Simulation summary

Compound & System & Functional & Remark & E_ads for reactive adsorption from the gas phase (negative if exothermic) [eV] \\
\hline
ZnMe2 adsorbed on bare Rh(111) & coverage 1.01 per nm², reacted: split into ZnCH3 (on Rh) and CH3 (on Rh), 1 Zn-C bond opened & vdW-DF2 & the same calculation in r2SCAN+rVV10 missed its lab check & -1.36 \\